AuSi in P63/mmc
functional: r2SCAN
transport spin polarisation P$_{t}$ (negative for minority spin): 0.00 %
smallest principal plasma frequency: 7.38 eV
intraband plasma frequency maximised over crystal directions: 7.52 eV
ρλ: 9.7 10⁻¹⁶ Ω m²
best-axis ρλ product: 9.5 10⁻¹⁶ Ω m²
(ρλ)_max (worst axis): 9.9 10⁻¹⁶ Ω m²